DFT results

O-deficient site (V_O) with added F close to the a-Al$_{2}$O$_{3}$/a-SiO$_{2}$ interface, 2.1 Å into the a-Al$_{2}$O$_{3}$ from interface 1
functional: HSE06
remark: one site in one model; an unsure charge correction; a lower structure may be missing; not checked against measurements
energy required to remove the F atom to a free atom, with the Fermi level at the VBM of amorphous Al$_{2}$O$_{3}$: 2.71 eV
F binding energy with E$_{F}$ at midgap of a-Al$_{2}$O$_{3}$ (free-atom reference, positive = bound): 5.43 eV